Computed values

| Formula | Space group | Case | expt. | Functional | Remark | Result |
|---|---|---|---|---|---|---|
| rhombohedral ZnAlInO$_4$(11-20) | R3m | 4.9 Å thin film | - | PBE | - | nearest-neighbor distance averaged over all atoms 1.904 angstrom; height difference between the highest and lowest nuclei in the film 3.545 angstrom; minimum interatomic distance 1.764 angstrom |
| YNiSb | F-43m | - | - | r2SCAN+rVV10 | - | bulk modulus K 101 GPa |
| rock-salt ZrC | Fm-3m | neutral Zr vacancy, 32-atom cell, C-rich | - | RPBE | doubtful: it includes the strain energy of another functional's geometry | formation energy E$_f$ 6.9 eV |
| tetragonal Zr$_2$SrBaO$_6$ | I-42m | - | - | PBE | without LO-TO splitting | highest Γ-point phonon frequency 764 cm^-1 |
| hexagonal ordered Ge$_{1.5}$Si$_{1.5}$N$_4$ | P-6 | neutral vacancy on the nitrogen sublattice (VN) (next to 3 Si), 28-atom supercell, referenced to the pure elements | - | PBEsol+D3(BJ) | doubtful: it includes the strain energy of another functional's geometry | formation energy E$_f$ 6.1 eV |
| Mg3Al2O6 | R3m | neutral Al vacancy (6-fold site), 44-atom cell | - | revPBE+D3(BJ) | - | M$_{tot}$ per cell 3 Bohr magnetons; maximum site-projected spin moment 0.418 Bohr magnetons |
| rhombohedral Re$_3$MoS$_4$Te$_4$ | R3m | neutral vacancy on the sulfur sublattice (VS) (next to 3 Re), simulation box of 24 atoms | - | r2SCAN | - | near-Fermi-level density of states (DOS, window half-width ≈ 0.4 eV) 0.369 states/eV per atom |
| hexagonal CuAl(11-20) | P-6m2 | 8.3 Å thin film | - | PBEsol | - | near-Fermi-level density of states (DOS, window half-width ≈ 0.2 eV) 0.367 states/eV per atom |
| orthorhombic Ni$_4$CoGd | Cmmm | - | - | r2SCAN | doubtful: it includes the strain energy of another functional's geometry | ΔE$_f$ -0.2 eV/atom |
| tetragonal Au$_2$Ti | I4/mmm | zirconium substituting for titanium (ZrTi), 1-in-9 replacement | - | PBEsol | - | cell length a 3.429 angstrom; unit-cell edge length c 8.488 angstrom; ⟨d$_{NN}$⟩ (dopant site, 10-fold coordination) 2.831 angstrom; relative change in mean atomic volume 1.351 % |
| tetragonal CuO(101) | P4$_2$/mmc | 5.1 Å thin film | - | PBEsol | - | near-Fermi-level density of states (DOS, window half-width ≈ 0.2 eV) 0.695 states/eV per atom |
| monoclinic TiHfS$_2$Se$_2$ | P2/m | neutral titanium-on-hafnium antisite defect (TiHf), simulation box of 24 atoms | - | PBE+D3(BJ) | - | near-Fermi-level density of states (DOS, window half-width ≈ 0.4 eV) 0.208 states/eV per atom |
| LaNi2As2 | P4/nmm | Si substituting for As (5-fold site), 25% Si | - | rSCAN | - | near-Fermi-level density of states (DOS, window half-width ≈ 0.4 eV) 0.497 states/eV per atom |
| monoclinic FeMnP$_2$S$_6$ | C2 | nanosheet, layer count 1 | - | rev-vdW-DF2 | - | E$_{vac}$ − E$_F$ 5.3 eV |
| rocksalt PbSe(001) | - | 18.5 Å thin film | PbSe (Fm-3m): electron affinity 4.2 eV | r2SCAN | - | conduction band minimum below the vacuum level 3.5 eV |
| rutile-type ZrO$_2$(001) | P4$_2$/mnm | 6.5 Å thin film | - | PBEsol | - | ionization energy 6.5 eV |